Simulation summary

SnCdSe2, sheet, +3% uniaxial strain along a shortest lattice vector by GGA-PBE => theoretical bandgap 1.14 eV